Relaxed structures from a DFT study of a Si dangling bond (backed by three Si, a centre of the Pb family) near the interface of SiO2 on Si(001)

They can include metastable forms and reference structures, such as a clean host or a free molecule. Learned potentials proposed many of the starting structures, and made any amorphous part.

A reaction's end (FH7O87Si166), relaxed in r2SCAN:
261
Lattice="12.1738 0 0 0 12.1738 0 -0.3008 0.1299 29.8115" pbc="T T T"
O 0.969 8.327 -0.001
O 5.975 6.074 0.1
Si 9.363 11.251 0.111
O 3.809 1.392 0.206
Si 2.464 8.95 0.401
Si 2.259 0.926 0.536
O 10.422 10.09 0.476
Si 4.487 5.555 0.637
Si 11.732 7.68 0.636
Si 7.117 10.569 0.628
Si 5.287 1.924 0.696
Si 11.909 3.914 0.725
Si 7.459 6.623 0.681
Si 9.561 3.287 0.888
O 9.884 0.308 1.009
Si 2.324 10.985 1.675
Si 3.521 7.344 1.821
Si 6.115 0.084 1.92
Si 1.117 2.44 1.943
Si 7.204 8.595 1.934
Si 10.911 9.436 1.923
Si 8.415 4.967 2.034
Si 12.105 5.869 1.982
Si 4.823 3.74 2.068
Si 9.665 1.399 2.215
Si 4.174 11.566 3.141
Si 5.325 8.016 3.24
Si 0.517 10.423 3.161
Si 2.919 3.147 3.311
Si 1.767 6.647 3.257
Si 9.043 9.099 3.329
Si 7.806 0.695 3.428
Si 11.584 1.79 3.445
Si 6.644 4.288 3.408
Si 10.249 5.559 3.384
Si 1.126 8.556 4.54
Si 3.546 1.228 4.556
Si 5.994 6.185 4.638
Si 4.75 9.813 4.625
Si 10.878 3.684 4.692
Si 2.367 4.925 4.72
Si 8.443 10.968 4.665
Si -0.046 12.117 4.718
Si 7.206 2.487 4.784
Si 9.653 7.348 4.757
Si 1.781 0.619 6.013
Si 5.332 1.843 6.015
Si 0.523 4.316 6.043
Si 4.204 5.538 6.036
Si 11.522 7.979 6.016
Si 2.93 9.165 5.969
Si 6.594 10.379 6.004
Si 10.262 11.565 6.042
Si 9.064 3.078 6.075
Si 7.801 6.743 6.055
Si 5.987 0.031 7.372
Si 9.668 1.235 7.395
Si 1.146 2.466 7.361
Si 4.779 3.686 7.378
Si 8.428 4.91 7.408
Si -0.072 6.145 7.389
Si 3.57 7.364 7.375
Si 7.2 8.57 7.4
Si 10.878 9.764 7.414
Si 2.358 10.976 7.375
Si 7.819 0.647 8.734
Si 11.496 1.87 8.732
Si 2.959 3.089 8.735
Si 10.267 5.532 8.743
Si 1.756 6.737 8.743
Si 4.175 11.584 8.739
Si 6.601 4.282 8.757
Si 5.39 7.95 8.767
Si 9.033 9.159 8.762
Si 0.531 10.404 8.751
Si -0.072 0.069 10.103
Si 3.568 1.256 10.085
Si 7.233 2.47 10.115
Si 10.895 3.701 10.098
Si 2.375 4.91 10.106
Si 5.987 6.103 10.132
Si 9.622 7.319 10.119
Si 1.127 8.561 10.088
Si 4.788 9.783 10.112
Si 8.428 11.006 10.102
Si 5.392 1.856 11.449
Si 11.462 7.948 11.428
Si 2.956 9.153 11.439
Si 10.259 11.652 11.439
Si 1.751 0.669 11.466
Si 9.064 3.115 11.466
Si 0.566 4.288 11.459
Si 4.171 5.503 11.52
Si 7.814 6.688 11.511
Si 6.603 10.406 11.474
Si 10.837 9.795 12.739
Si 6.002 0.069 12.842
Si 9.681 1.311 12.823
Si -0.069 6.123 12.77
Si 3.537 7.361 12.849
Si 7.176 8.551 12.798
Si 2.34 10.977 12.766
Si 1.196 2.49 12.87
Si 4.806 3.646 12.856
Si 8.451 4.874 12.924
Si 8.995 9.244 14.084
Si 0.5 10.34 14.076
Si 4.142 11.57 14.142
Si 7.835 0.779 14.182
Si 11.515 1.909 14.193
Si 10.361 5.526 14.192
Si 1.69 6.745 14.186
Si 5.373 7.951 14.199
Si 3.037 3.031 14.284
Si 6.588 4.219 14.285
Si 9.733 7.465 15.388
Si 8.371 11.083 15.437
Si -0.092 12.163 15.406
Si 2.428 4.956 15.513
Si 5.981 6.117 15.537
Si 1.053 8.568 15.549
Si 3.591 1.122 15.645
Si 10.958 3.704 15.628
Si 4.779 9.787 15.551
Si 7.173 2.423 15.792
Si 7.986 6.635 16.613
Si 10.287 11.458 16.714
Si 1.774 0.1 16.809
Si 2.841 9.353 16.823
Si 6.444 10.929 16.785
Si 8.951 3.591 16.896
Si 0.697 4.329 16.934
Si 11.254 8.487 16.878
Si 5.55 1.059 17.013
O 8.573 5.174 17.046
Si 4.201 5.548 16.962
O 10.746 9.984 17.265
O 2.33 10.821 17.336
F 4.163 4.066 17.647
O 0.4 5.763 17.648
H 10.043 0.181 17.877
O 7.876 7.62 17.914
O 1.228 0.751 18.202
O 1.103 3.342 18.177
O 3.08 8.409 18.159
O 6.883 10.146 18.178
O 6.421 4.54 18.351
O 11.363 7.865 18.385
O 9.281 3.193 18.457
Si 4.139 7.258 18.644
Si 7.026 8.658 18.807
H 7.084 4.963 18.905
Si 11.765 6.395 18.889
O 5.544 8.029 18.932
H 5.847 4.082 18.974
Si 1.579 2.07 19.052
Si 4.629 1.333 19.223
O 10.437 5.534 19.167
O 3.178 2.087 19.316
Si 9.703 4.194 19.665
O 4.44 11.998 19.848
O 3.746 6.629 20.101
O 5.613 2.186 20.215
O 0.542 6.472 20.181
O 7.813 8.787 20.212
O 0.759 1.979 20.448
O 8.394 4.687 20.47
H 2.184 11.027 20.528
O 10.729 3.404 20.586
O 6.069 5.695 20.903
Si 3.504 11.394 21.047
O 10.586 0.844 21.15
O 7.986 1.427 21.055
O 8.725 11.107 21.14
Si 11.528 2.171 21.216
Si 4.667 6.341 21.41
H 2.121 8.589 21.446
Si 6.561 2.019 21.524
Si 8.112 9.664 21.537
Si 9.101 0.411 21.649
Si 7.288 4.924 21.617
Si 0.602 6.942 21.72
O 4.168 10.072 21.705
O 11.377 7.689 22.045
O 1.882 7.876 22.041
O 3.343 0.346 22.2
O 6.788 3.486 22.172
O 5.043 7.689 22.205
O 3.956 5.229 22.34
O 6.707 9.809 22.317
O 9.182 8.976 22.517
O 5.855 1.059 22.633
Si 5.223 9.24 22.599
O 0.743 5.628 22.651
O 11.786 2.599 22.757
O 7.798 5.843 22.841
Si 4.331 1.127 23.209
O 3.893 2.674 23.175
O 9.978 4.541 23.21
Si 10.42 8.233 23.217
O 9.005 0.523 23.263
Si 3.855 4.219 23.596
Si 10.999 3.473 23.872
Si 9.006 5.638 23.9
O 9.821 7.012 24.109
Si 1.057 5.275 24.193
O 11.285 9.172 24.221
O 4.976 9.42 24.198
O 2.438 4.471 24.317
O 11.275 0.213 24.466
Si 9.824 0.91 24.593
O 4.238 0.435 24.676
O 5.037 4.499 24.676
O 10.077 2.496 24.764
O -0.103 4.292 24.764
O 1.122 6.649 25.023
O 1.684 11.986 24.956
O 4.804 7.039 25.129
O 8.454 5.106 25.309
Si 5.432 8.493 25.452
O 7.059 8.481 25.596
Si 0.209 12.152 25.607
Si 11.174 9.378 25.835
Si 3.076 12.264 25.753
O 9.031 0.419 25.887
Si 4.952 5.607 25.856
O 9.58 9.421 26.092
O -0.249 10.748 26.312
Si 1.113 7.367 26.469
O 2.258 8.511 26.486
O 0.307 1.318 26.555
O 11.86 8.13 26.627
Si 8.066 9.25 26.618
O 2.903 1.385 26.721
O 6.297 5.734 26.731
O 3.304 10.992 26.717
Si 7.763 5.058 26.761
O 3.686 5.243 26.773
O 7.439 10.731 26.825
O 4.815 8.961 26.878
O 7.453 3.533 27.179
Si 3.318 9.467 27.247
Si 8.259 12.078 27.186
Si 1.553 1.924 27.449
O 1.752 3.544 27.608
O 1.385 6.201 27.581
O 7.253 1.019 27.762
Si 2.478 5.001 27.809
O 8.727 5.847 27.8
O 8.166 8.449 28.014
Si 7.276 2.503 28.403
O 9.318 11.723 28.355
Si 8.737 7.144 28.806
O 3.012 9.376 28.835
O 1.266 1.208 28.876
H -0.163 4.286 29.128
O 5.883 2.612 29.236
H 6.031 10.481 29.195
O 8.553 2.785 29.346
O 3.155 5.154 29.276
O 10.268 7.424 29.324

A reaction's end (FH7O87Si166), relaxed in r2SCAN:
261
Lattice="12.1738 0 0 0 12.1738 0 -0.3008 0.1299 29.8115" pbc="T T T"
O 5.986 6.065 0.097
Si 9.368 11.238 0.115
O 3.819 1.387 0.202
Si 2.469 8.942 0.4
Si 2.272 0.917 0.542
O 10.432 10.081 0.476
Si 4.496 5.546 0.63
Si 11.734 7.667 0.624
Si 7.124 10.559 0.631
Si 5.299 1.921 0.689
Si 11.92 3.903 0.727
Si 7.472 6.609 0.672
Si 9.572 3.279 0.887
O 9.89 0.299 1.006
Si 2.337 10.976 1.678
Si 3.53 7.334 1.817
Si 6.126 0.08 1.918
Si 1.13 2.432 1.947
Si 7.217 8.582 1.931
Si 10.921 9.423 1.92
Si 8.428 4.96 2.033
Si 12.115 5.863 1.977
Si 4.834 3.733 2.065
Si 9.675 1.391 2.212
Si 4.188 11.56 3.143
Si 5.337 8.007 3.237
Si 0.529 10.413 3.16
Si 2.933 3.14 3.312
Si 1.778 6.638 3.253
Si 9.054 9.092 3.328
Si 7.817 0.69 3.428
Si 11.594 1.781 3.444
Si 6.656 4.283 3.406
Si 10.262 5.555 3.381
Si 1.143 8.548 4.538
Si 3.56 1.221 4.559
Si 6.008 6.179 4.638
Si 4.769 9.805 4.625
Si 10.891 3.68 4.687
Si 2.38 4.918 4.718
Si 8.458 10.965 4.664
Si -0.033 12.109 4.718
Si 7.22 2.483 4.785
Si 9.669 7.344 4.756
Si 1.794 0.612 6.015
Si 5.346 1.838 6.018
Si 0.535 4.308 6.041
Si 4.217 5.532 6.034
Si 11.54 7.974 6.013
Si 2.947 9.159 5.969
Si 6.613 10.373 6.007
Si 10.277 11.561 6.043
Si 9.08 3.078 6.073
Si 7.817 6.739 6.054
Si 9.69 1.238 7.393
Si 1.159 2.46 7.365
Si 4.792 3.682 7.379
Si 8.445 4.909 7.409
Si -0.057 6.138 7.384
Si 3.587 7.358 7.373
Si 7.227 8.566 7.404
Si 10.899 9.76 7.412
Si 2.374 10.969 7.377
Si 6.004 12.201 7.375
Si 7.843 0.651 8.727
Si 11.512 1.868 8.744
Si 2.972 3.086 8.738
Si 10.286 5.529 8.744
Si 1.77 6.73 8.737
Si 4.189 11.579 8.742
Si 6.616 4.28 8.755
Si 5.411 7.946 8.761
Si 9.066 9.149 8.769
Si 0.546 10.402 8.756
Si -0.054 0.065 10.118
Si 3.58 1.252 10.086
Si 7.251 2.47 10.111
Si 10.917 3.707 10.107
Si 2.39 4.911 10.108
Si 6.011 6.105 10.13
Si 9.659 7.309 10.137
Si 1.139 8.55 10.082
Si 4.806 9.773 10.109
Si 8.466 11.011 10.086
Si 5.409 1.853 11.44
Si 2.963 9.139 11.427
Si 6.642 10.414 11.438
Si 1.769 0.673 11.483
Si 9.08 3.12 11.466
Si 0.586 4.298 11.475
Si 4.19 5.513 11.511
Si 7.838 6.683 11.516
Si 11.502 7.929 11.459
Si 10.279 11.643 11.458
Si 9.697 1.321 12.824
Si 4.824 3.655 12.833
Si -0.005 6.118 12.833
Si 7.218 8.575 12.768
Si 10.857 9.775 12.758
Si 2.353 10.959 12.753
Si 6.024 12.227 12.813
Si 1.215 2.508 12.887
Si 8.476 4.871 12.941
Si 3.543 7.359 12.851
Si 5.394 8.021 14.131
Si 9.018 9.21 14.111
Si 0.522 10.335 14.082
Si 4.171 11.535 14.102
Si 7.842 0.766 14.162
Si 11.52 1.933 14.205
Si 10.393 5.52 14.223
Si 3.08 3.042 14.279
Si 6.591 4.214 14.28
Si 1.77 6.712 14.285
Si 6.045 6.212 15.416
Si 8.402 11.079 15.42
Si -0.083 12.175 15.386
Si 9.755 7.434 15.451
Si 3.639 1.094 15.564
Si 1.077 8.578 15.579
Si 4.801 9.791 15.563
Si 10.989 3.719 15.68
Si 2.565 4.92 15.662
Si 7.156 2.389 15.778
Si 7.972 6.605 16.641
Si 1.798 0.183 16.745
Si 10.307 11.47 16.708
Si 2.835 9.438 16.841
Si 6.491 10.927 16.773
Si 8.924 3.563 16.886
Si 11.274 8.499 16.905
Si 5.535 0.996 17.014
Si 0.752 4.345 17.03
Si 4.397 5.819 16.999
O 8.337 5.082 17.119
F 3.487 3.019 17.252
O 10.764 9.999 17.27
O 2.336 10.915 17.319
O 0.407 5.824 17.629
H 4.193 3.587 17.724
H 10.056 0.2 17.863
O 7.759 7.578 17.931
O 5.055 4.557 17.987
O 1.258 0.902 18.102
O 3.046 8.584 18.246
O 6.975 10.17 18.166
O 9.264 3.127 18.431
O 1.092 3.464 18.378
O 11.332 7.876 18.416
Si 4.137 7.468 18.689
Si 7.048 8.7 18.837
H 5.317 4.765 18.898
Si 11.73 6.389 18.879
Si 1.593 2.104 19.113
O 10.411 5.489 19.072
O 5.521 8.222 19.085
Si 4.612 1.25 19.263
O 3.167 2.001 19.514
Si 9.677 4.159 19.618
O 4.451 11.906 19.872
O 3.721 6.685 20.067
O 5.643 2.104 20.193
O 0.475 6.437 20.192
O 7.9 8.791 20.204
O 8.368 4.642 20.412
O 0.734 1.915 20.474
O 10.721 3.396 20.548
H 2.153 11.02 20.547
O 6.003 5.643 20.751
O 8.007 1.474 21.102
O 8.687 11.137 21.126
Si 3.486 11.338 21.066
O 10.574 0.837 21.175
Si 11.505 2.171 21.217
Si 4.643 6.325 21.363
Si 6.552 2.017 21.528
Si 7.242 4.913 21.511
H 2.038 8.633 21.493
Si 8.106 9.688 21.533
Si 9.09 0.419 21.671
Si 0.54 6.948 21.717
O 4.098 9.982 21.709
O 11.32 7.714 22.021
O 1.834 7.864 22.03
O 6.718 3.51 22.131
O 3.367 0.283 22.227
O 5.078 7.63 22.196
O 6.665 9.804 22.246
O 3.936 5.202 22.282
O 9.158 9.047 22.562
Si 5.208 9.194 22.576
O 5.862 1.067 22.654
O 0.673 5.648 22.663
O 7.746 5.854 22.731
O 11.752 2.63 22.75
O 3.864 2.652 23.147
Si 4.332 1.112 23.217
O 9.918 4.541 23.189
Si 10.381 8.244 23.217
O 8.993 0.485 23.287
Si 3.82 4.202 23.553
Si 8.923 5.646 23.832
Si 10.95 3.492 23.862
O 9.746 7.013 24.066
Si 1.018 5.275 24.191
O 11.282 9.139 24.229
O 4.991 9.39 24.177
O 2.394 4.455 24.257
O 11.28 0.232 24.466
Si 9.82 0.909 24.6
O 4.991 4.494 24.642
O 4.241 0.446 24.697
O 10.04 2.502 24.752
O -0.156 4.308 24.764
O 1.121 6.631 25.045
O 1.683 11.99 24.963
O 4.794 7.028 25.123
O 8.343 5.126 25.239
Si 5.43 8.476 25.446
O 7.056 8.462 25.607
Si 0.206 12.152 25.609
Si 4.911 5.588 25.836
Si 11.169 9.368 25.84
Si 3.073 12.267 25.764
O 9.049 0.416 25.905
O 9.574 9.412 26.092
O -0.255 10.742 26.302
Si 1.105 7.359 26.486
O 2.251 8.503 26.495
O 0.299 1.31 26.57
O 11.852 8.125 26.64
Si 8.061 9.247 26.62
O 2.896 1.384 26.736
Si 7.726 5.06 26.725
O 3.631 5.231 26.735
O 6.239 5.69 26.741
O 3.297 10.988 26.721
O 7.435 10.731 26.815
O 4.809 8.957 26.866
O 7.474 3.529 27.164
Si 3.315 9.461 27.246
Si 8.26 12.072 27.19
Si 1.543 1.917 27.463
O 1.731 3.537 27.622
O 1.367 6.199 27.608
O 8.706 5.873 27.735
O 7.259 1.018 27.765
Si 2.46 4.994 27.812
O 8.165 8.464 28.027
Si 7.288 2.506 28.395
O 9.315 11.704 28.358
Si 8.736 7.138 28.784
O 3.02 9.368 28.836
O 1.265 1.195 28.888
H -0.157 4.275 29.129
O 5.893 2.617 29.23
H 6.04 10.474 29.197
O 8.563 2.79 29.341
O 3.173 5.146 29.261
O 10.27 7.405 29.31
O 0.672 8.452 29.806

A reaction's end (FH5O86Si166), relaxed in r2SCAN:
258
Lattice="12.1738 0 0 0 12.1738 0 -0.3008 0.1299 29.8115" pbc="T T T"
O 0.974 8.328 0.001
O 5.979 6.071 0.103
Si 9.366 11.251 0.111
O 3.818 1.389 0.212
Si 2.469 8.95 0.404
Si 2.267 0.925 0.54
O 10.425 10.09 0.478
Si 4.49 5.553 0.638
Si 11.734 7.678 0.632
Si 7.122 10.567 0.629
Si 5.296 1.923 0.699
Si 11.915 3.91 0.731
Si 7.467 6.618 0.672
Si 9.567 3.285 0.892
O 9.885 0.306 1.012
Si 2.329 10.983 1.681
Si 3.525 7.341 1.825
Si 6.12 0.08 1.924
Si 1.122 2.435 1.949
Si 7.21 8.59 1.932
Si 10.914 9.433 1.923
Si 8.42 4.966 2.035
Si 12.108 5.869 1.983
Si 4.828 3.737 2.071
Si 9.668 1.396 2.218
Si 4.18 11.561 3.147
Si 5.332 8.01 3.242
Si 0.521 10.418 3.164
Si 2.925 3.142 3.316
Si 1.771 6.642 3.26
Si 9.046 9.094 3.331
Si 7.811 0.69 3.434
Si 11.588 1.784 3.449
Si 6.649 4.285 3.411
Si 10.254 5.556 3.386
Si 1.13 8.55 4.544
Si 3.551 1.221 4.563
Si 5.998 6.18 4.643
Si 4.757 9.805 4.63
Si 10.882 3.68 4.694
Si 2.37 4.919 4.724
Si 8.447 10.963 4.67
Si -0.043 12.111 4.723
Si 7.21 2.483 4.789
Si 9.657 7.344 4.76
Si 1.784 0.61 6.019
Si 5.336 1.836 6.022
Si 0.526 4.307 6.048
Si 4.207 5.53 6.041
Si 11.527 7.972 6.021
Si 2.935 9.157 5.974
Si 6.6 10.37 6.013
Si 10.266 11.558 6.048
Si 9.069 3.074 6.08
Si 7.806 6.737 6.061
Si 9.673 1.23 7.4
Si 1.146 2.456 7.37
Si 4.78 3.678 7.384
Si 8.433 4.904 7.415
Si -0.07 6.137 7.393
Si 3.571 7.355 7.38
Si 7.209 8.561 7.412
Si 10.882 9.757 7.42
Si 2.361 10.966 7.383
Si 5.989 12.196 7.381
Si 7.826 0.64 8.736
Si 11.498 1.858 8.746
Si 2.96 3.079 8.742
Si 6.603 4.273 8.761
Si 10.274 5.523 8.751
Si 1.756 6.727 8.75
Si 5.392 7.94 8.77
Si 9.046 9.146 8.775
Si 0.534 10.395 8.76
Si 4.175 11.574 8.75
Si -0.072 0.054 10.12
Si 3.564 1.247 10.095
Si 7.235 2.46 10.117
Si 10.9 3.694 10.11
Si 2.374 4.9 10.115
Si 5.99 6.095 10.136
Si 9.639 7.305 10.139
Si 1.125 8.549 10.096
Si 4.788 9.767 10.12
Si 8.437 10.999 10.104
Si 5.394 1.846 11.45
Si 2.95 9.139 11.447
Si 1.748 0.662 11.486
Si 9.065 3.104 11.47
Si 0.57 4.278 11.477
Si 4.172 5.495 11.523
Si 7.817 6.679 11.513
Si 11.481 7.926 11.463
Si 6.612 10.398 11.466
Si 10.26 11.627 11.459
Si 9.682 1.298 12.827
Si -0.033 6.101 12.818
Si 7.191 8.551 12.793
Si 10.832 9.767 12.772
Si 2.335 10.963 12.774
Si 5.998 12.225 12.835
Si 1.188 2.484 12.898
Si 4.808 3.639 12.854
Si 8.449 4.864 12.925
Si 3.532 7.348 12.858
Si 8.992 9.198 14.127
Si 0.5 10.326 14.093
Si 4.142 11.556 14.14
Si 7.831 0.749 14.168
Si 11.497 1.904 14.219
Si 10.358 5.511 14.197
Si 5.371 7.987 14.168
Si 3.053 3.009 14.293
Si 6.581 4.22 14.285
Si 1.739 6.701 14.258
Si 9.725 7.405 15.446
Si 8.37 11.066 15.444
Si -0.099 12.153 15.424
Si 5.987 6.17 15.484
Si 3.593 1.102 15.64
Si 10.925 3.71 15.649
Si 2.503 4.888 15.608
Si 1.051 8.551 15.566
Si 4.777 9.787 15.56
Si 7.151 2.389 15.759
Si 7.948 6.594 16.661
Si 10.281 11.442 16.729
Si 1.773 0.107 16.817
Si 2.831 9.359 16.825
Si 6.444 10.933 16.79
Si 8.889 3.554 16.899
Si 0.684 4.321 16.942
Si 11.253 8.467 16.899
Si 5.541 1.052 17.013
Si 4.316 5.581 17.011
O 8.295 5.067 17.139
O 10.734 9.962 17.269
O 2.324 10.826 17.337
O 0.407 5.784 17.605
F 4.835 4.254 17.791
H 10.036 0.158 17.895
O 7.839 7.624 17.922
O 1.248 0.769 18.209
O 1.044 3.357 18.211
O 3.066 8.418 18.163
O 6.893 10.164 18.185
O 9.234 3.106 18.439
O 11.352 7.847 18.409
Si 4.145 7.306 18.67
Si 11.717 6.346 18.849
Si 7.029 8.681 18.828
O 10.378 5.469 18.993
O 5.533 8.09 18.983
Si 1.581 2.091 19.061
Si 4.612 1.356 19.212
O 3.188 2.174 19.259
Si 9.672 4.153 19.606
O 4.349 12.023 19.809
O 3.712 6.713 20.141
O 5.619 2.147 20.207
O 0.429 6.327 20.181
O 7.838 8.815 20.217
O 8.403 4.649 20.445
O 0.785 1.978 20.466
O 10.763 3.421 20.511
H 2.145 11.016 20.576
O 6.067 5.726 20.803
Si 3.474 11.395 21.048
O 10.589 0.874 21.145
O 8.003 1.482 21.078
H 2.412 7.963 21.11
O 8.71 11.151 21.128
Si 11.535 2.199 21.198
Si 4.701 6.354 21.4
Si 6.554 2.038 21.52
Si 7.268 4.932 21.534
Si 8.124 9.702 21.541
Si 9.106 0.446 21.651
Si 0.543 6.933 21.671
O 4.21 10.098 21.679
O 1.725 8.027 21.782
O 6.732 3.525 22.135
O 11.323 7.643 22.058
O 3.355 0.353 22.204
O 5.056 7.701 22.208
O 3.997 5.241 22.331
O 6.724 9.819 22.329
O 9.204 9.04 22.522
O 5.87 1.078 22.644
O 0.778 5.663 22.646
Si 5.234 9.26 22.594
O 11.773 2.649 22.733
O 7.776 5.852 22.77
Si 4.342 1.135 23.21
O 3.9 2.683 23.175
O 9.966 4.576 23.204
Si 10.397 8.237 23.227
O 9.019 0.535 23.268
Si 3.874 4.229 23.589
Si 10.993 3.513 23.86
Si 8.953 5.656 23.863
O 9.741 7.041 24.111
Si 1.073 5.3 24.184
O 11.295 9.149 24.227
O 4.977 9.432 24.193
O 2.453 4.493 24.3
O 11.291 0.239 24.462
Si 9.84 0.935 24.592
O 4.248 0.448 24.682
O -0.099 4.324 24.747
O 5.043 4.51 24.683
O 10.085 2.523 24.756
O 1.139 6.665 25.03
O 1.695 11.997 24.959
O 4.804 7.051 25.13
O 8.384 5.113 25.266
Si 5.433 8.506 25.448
O 7.06 8.492 25.598
Si 0.218 12.161 25.605
Si 11.18 9.38 25.836
Si 3.086 12.276 25.757
O 9.056 0.442 25.892
Si 4.944 5.62 25.859
O 9.586 9.429 26.092
O -0.244 10.754 26.301
Si 1.117 7.376 26.479
O 2.261 8.521 26.501
O 0.313 1.321 26.563
O 11.863 8.137 26.639
Si 8.071 9.262 26.614
O 2.91 1.396 26.727
Si 7.746 5.073 26.742
O 3.308 11.005 26.726
O 3.672 5.256 26.768
O 6.278 5.744 26.752
O 7.45 10.747 26.815
O 4.819 8.974 26.877
O 7.456 3.549 27.181
Si 8.273 12.091 27.182
Si 3.323 9.479 27.253
Si 1.558 1.929 27.454
O 1.749 3.55 27.614
O 1.381 6.208 27.593
O 7.265 1.031 27.758
Si 2.474 5.008 27.812
O 8.732 5.87 27.758
O 8.17 8.467 28.016
Si 7.284 2.514 28.401
O 9.323 11.727 28.357
Si 8.74 7.15 28.788
O 3.022 9.383 28.843
O 1.273 1.211 28.882
H -0.159 4.279 29.134
O 5.893 2.613 29.241
H 6.033 10.48 29.197
O 8.562 2.793 29.345
O 3.159 5.155 29.276
O 10.27 7.422 29.32
